In5Al2PAs6 (space group Imm2), neutral H interstitial, 28-atom cell, from the pure elements / HSE (remark: doubtful: it includes the strain energy of another functional's geometry) / formation enthalpy 2.1 eV
ScInAl2N4 (space group P3m1), neutral In vacancy, 32-atom cell, from the pure elements / SevenNet-0 (machine-learned potential) / formation enthalpy 5.0 eV
YbNi2 (space group Fd-3m), neutral Yb vacancy, 24-atom cell, Ni-rich / SCAN+rVV10 / formation enthalpy 1.0 eV
Cd3Sn3WO12 (space group #146), neutral tin-site vacancy, 38 atoms per supercell, pure elements as reference / r²SCAN / formation enthalpy 10.6 eV
ScPdSn (space group #190), neutral tin-site vacancy, 36 atoms per supercell, pure elements as reference / HSE (remark: doubtful: it includes the strain energy of another functional's geometry) / formation enthalpy 2.6 eV
Y3ZrRh4 (space group #123), neutral rhodium-site vacancy (8-fold site), 32 atoms per supercell, pure elements as reference / HSE (remark: doubtful: it includes the strain energy of another functional's geometry) / formation enthalpy 2.0 eV
ordered Mg0.5Zn0.5O (space group #10), neutral interstitial fluorine atom, 32 atoms per supercell, pure elements as reference / r2SCAN+D4 / formation enthalpy 2.5 eV
C14 NbMn2, neutral manganese-site vacancy (site 2 of 2), 36-atom supercell, Nb-rich conditions / GGA-PBEsol / formation enthalpy 2.3 eV
Ga2AlSb3 (space group #8), neutral antimony-site vacancy (next to 1 Al and 3 Ga), 36 atoms per supercell, pure elements as reference / HSE (remark: doubtful: it includes the strain energy of another functional's geometry) / formation enthalpy 3.5 eV
Si6Ge5Sn (space group #115), neutral interstitial hydrogen atom, 24 atoms per supercell, pure elements as reference / MACE-MPA-0 (machine-learned potential) / formation enthalpy 0.8 eV
Hf3GeO8 (space group #10), neutral hafnium-site vacancy (site 1 of 2), 24 atoms per supercell, pure elements as reference / DFT-LDA (remark: doubtful: it includes the strain energy of another functional's geometry) / formation enthalpy 18.1 eV
In7GaSe6S2 (space group P3m1), neutral S interstitial, 48-atom cell, from the pure elements / N12 (remark: doubtful: it includes the strain energy of another functional's geometry) / formation enthalpy 1.0 eV
ordered Rb0.5K2.5As (space group #156), neutral interstitial copper atom, 24 atoms per supercell, pure elements as reference / GGA-PBEsol / formation enthalpy 1.4 eV
FeCoAl (space group #156), neutral aluminum-on-cobalt antisite (14-fold site), 36 atoms per supercell, pure elements as reference / AM05 (remark: doubtful: it includes the strain energy of another functional's geometry) / formation enthalpy 0.3 eV
Hf6NO (space group #148), neutral hafnium-site vacancy, 32 atoms per supercell, pure elements as reference / r²SCAN / formation enthalpy 3.6 eV
Sc3Fe4Ge2Si2 (space group #71), neutral scandium-site vacancy (6-fold site), 33 atoms per supercell, pure elements as reference / r²SCAN (remark: not the ground state) / formation enthalpy 3.7 eV
NbCrPt6 (space group #123), neutral niobium-site vacancy, 32 atoms per supercell, pure elements as reference / r²SCAN / formation enthalpy 3.3 eV
Rb2Cd2OSe2 (space group C2/m), neutral O vacancy, 28-atom cell, from the pure elements / MACE-MPA-0 (machine-learned potential) / formation enthalpy 2.9 eV
LaAg3In2 (space group P63/mmc), neutral La vacancy, 36-atom cell, from the pure elements / SevenNet-l3i5 (machine-learned potential) / formation enthalpy 2.4 eV
MgWPt2 (space group #123), neutral magnesium-site vacancy, 32 atoms per supercell, pure elements as reference / GGA-PBEsol / formation enthalpy 1.7 eV
TaTe3 (space group P21/m), neutral Te vacancy (site 5 of 6), 32-atom cell, Ta-rich / r2SCAN+D3(BJ)-ATM (remark: doubtful: it includes the strain energy of another functional's geometry) / formation enthalpy 1.9 eV
Sc4Rh5In (space group #123), neutral rhodium-site vacancy (next to 6 Rh and 8 Sc), 40 atoms per supercell, pure elements as reference / AM05 (remark: doubtful: it includes the strain energy of another functional's geometry) / formation enthalpy 2.6 eV
Zr5CuSb3 (space group #193), neutral zirconium-on-copper antisite, 36 atoms per supercell, pure elements as reference / SevenNet-0 (machine-learned potential) / formation enthalpy 1.4 eV
LaPt2AlSi (space group #129), neutral platinum-site vacancy (4-fold site), 40 atoms per supercell, pure elements as reference / HSE (remark: doubtful: it includes the strain energy of another functional's geometry) / formation enthalpy 2.1 eV
La2Pd3TiGe4 (space group P-4m2), neutral Pd vacancy (4-fold site), 30-atom cell, from the pure elements / r2SCAN+rVV10 / formation enthalpy 2.8 eV
GaAl3As4 (space group I-42m), neutral Al vacancy (site 2 of 2), 32-atom cell, from the pure elements / GGA-PBEsol / formation enthalpy 3.8 eV
Ni4AuAgIn6 (space group P2/m), neutral Ni vacancy (site 2 of 4), 36-atom cell, from the pure elements / r2SCAN+rVV10 / formation enthalpy 0.9 eV
FeRhNi6 (space group #187), neutral nickel-site vacancy (site 2 of 2), 24 atoms per supercell, pure elements as reference / r²SCAN / formation enthalpy 1.5 eV
Lu2Te3 (space group Fddd), neutral H interstitial, 40-atom cell, Te-rich / PET-OMat-S+D3(BJ) (machine-learned potential) / formation enthalpy 0.9 eV
InNiSn (space group #216), neutral tin-on-indium antisite, 24 atoms per supercell, pure elements as reference / DFT-LDA / formation enthalpy 0.0 eV
Hf4MoC5 (space group R-3m), neutral C interstitial, 30-atom cell, from the pure elements / r2SCAN+SOC (remark: doubtful: it includes the strain energy of another functional's geometry) / formation enthalpy 4.4 eV
W3Ge (space group #223), neutral germanium-on-tungsten antisite, 32-atom supercell, W-rich conditions / HSE (remark: doubtful: it includes the strain energy of another functional's geometry) / formation enthalpy 0.9 eV